1. BaSrF4 (space group R-3m): r2SCAN shifted to the HSE06 gap optical absorption edge at 1 μm⁻¹ (direct transitions only) 8.79 eV, calculated energy difference ΔE (absorption onset minus band gap) 0.09 eV, optical absorption edge at 10 μm⁻¹ (direct transitions only) 9.55 eV, direct absorption coefficient at 589 nm 0.00 per μm, ideal solar cell efficiency for a 0.5 μm thick absorber with direct absorption only 0.0 %
2. Ba3Ga2Sn2 (space group Immm): r2SCAN elastic tensor component C11 76.4 GPa, elastic tensor component C12 15.6 GPa, elastic tensor component C13 17.3 GPa, elastic tensor component C22 62.6 GPa, elastic tensor component C23 18.8 GPa, elastic tensor component C33 61.9 GPa
3. CoPd2Pt (space group P4mm): r2SCAN bare conduction-electron plasma energy E_p 6.69 eV, minimum Drude plasma frequency over polarization directions 5.41 eV, lowest plasmon frequency 23.10 eV, plasmonic quality factor −ε_1/ε_2 at 633 nm 0.79, solar absorptance α_s (opaque) 26 %, daylight transmission at 10 nm thickness 20 %
4. FePt3O8 (space group P63mc): HSE06 calculated E_g 0.31 eV
5. CsAgBrCl (space group P4/nmm): r2SCAN+rVV10 ΔH_f -1.37 eV atom⁻¹
6. Y5Ru4In (space group P4/mmm): r2SCAN ΔH_f -0.39 eV atom⁻¹
7. Na4PaU3N8 (space group R-3m): r2SCAN 5f-projected electron count per U site in the occupied bands 2.7, DOS-weighted average of E − E_VBM over occupied U 5f states -1.61 eV, 2p-projected electron count per N site in the occupied bands 3.9, DOS-weighted average of E − E_VBM over occupied N 2p states -2.97 eV
8. Y2MgIr3Ga4 (space group P-4m2): r2SCAN ratio of absorption cross-section to particle volume for a small sphere suspended in water at wavelengths of 400 to 700 nm 20 μm²/μm³, ratio of absorption cross-section to particle volume for a small sphere suspended in water at wavelengths of 700 to 1350 nm 5.2 μm²/μm³